Calculations on a defect pair of carbon on the nitrogen site and carbon on the nitrogen site in h-boron nitride (at the measured lattice, charge +1, spin 1/2, about C2v symmetry, nucleus: B with 2 N at 1.42 to 1.43 Å and 1 C at 1.52 Å, 1.52 Å from the atom with the most spin, mean of 2 alike) with r2SCAN on HSE06 geometries yield an e²qQ/h for ¹¹B of 4.13 MHz and a Voronoi atomic spin population ρ of 0.012 electrons.